Formula  Space group  Case  Method  Remark  Result
TaSn2S5Se  Cm  sheet, 1 layer  r2SCAN+rVV10  -  density of electronic states g(E) within roughly 0.2 eV on either side of the Fermi level 0.204 states/eV per atom
Ta2RuCo  P4/mmm  -  PET-OMat-S (machine-learned potential)  not the ground state  elastic tensor component C44 64.98 GPa